[PET-MAD, by classical dynamics] Na4BaO3 (space group No. 12), element: Na, temperature: 600, vacancies: 0: base-10 logarithm of the tracer self-diffusion coefficient of sodium (or an upper bound on it) in the perfect lattice at 600 K, from molecular dynamics with a universal machine-learning potential = -5.80 cm²/s, universal-MLIP MD log₁₀(σ) for Na ion conduction in the defect-free lattice at T = 600 K (value or upper bound) = -0.50 S/cm, universal-potential MD activation energy Q for sodium diffusion in the ideal crystal = 0.29 eV